First-principles data

Q: What does DFT (r2SCAN) give for Cu3Au-type ScPt₃?
A: The net spin moment is 0.0 Bohr magnetons per atom.

Q: What does AMSET without the carriers' screening of phonons (r2SCAN's bands fitted to HSE06's, with spin-orbit coupling) give for SrLa₂Se₄ (I4̄2d, tetragonal)?
A: The n-type carrier mobility at 600 K computed with AMSET is 9 cm² V⁻¹ s⁻¹, the AMSET power factor at 600 K and optimal electron doping is 10.7 μW/(cm K²), the thermoelectric power from AMSET for 10¹⁹ electrons/cm³ at 600 K is -370 μV/K, the maximum n-type thermoelectric figure of merit at 600 K for an assumed κL is 0.35, the electron drift mobility along the second-best axis at T = 600 K from AMSET is 7 cm² V⁻¹ s⁻¹ and the electron POP scattering rate at 600 K (undoped crystal) is 248.6 per ps.

Q: What does r2SCAN+U give for FeSbO₄ (I4₁md, tetragonal)?
A: The V/N is 11 A^3/atom.

Task: estimate the DFT (r2SCAN) result for a (110) slab of kesterite-type Cu₂ZnGeS₄.
Answer: surface energy σ 0.6 J/m²